First-principles data

According to hybrid DFT (HSE06), the neutral Ba_i defect in Ba2Mg4SbSn3 (P-4m2) (30-atom supercell) has an electronic density of states near the Fermi level (within about 0.4 eV) of 0.155 states/eV per atom.
At the HSE12s level, the (11-20) surface of MoZnInF6 (P312) (11.0 Å film) shows a maximum spin magnetic moment on a single atom of 2.642 Bohr magnetons.
According to hybrid DFT (HSE06), the (101) surface of Br4Cl2MnTl2 (I4/mmm) (film thickness 5.7 Å) has a net magnetic moment μ of 0.33 μB/atom.
At the OFR2 level, the (100) surface of Ag5Cu3 (I4mm) (film thickness 9.9 Å) shows an electronic density of states near the Fermi level (within about 0.2 eV) of 0.297 states/eV per atom.